[RPBE on rescaled rev-vdW-DF2 geometries] TiSi(210) slab with one Mg atom substituted at the Si site 5.0 Å below its Si/Ti-terminated surface, lattice parameters b < c < a (remark: the same calculation in rev-vdW-DF2 missed its lab check on pure metals): substitution energy E_sub (Mg on the Si site, elemental solid reference states) = 2.61 eV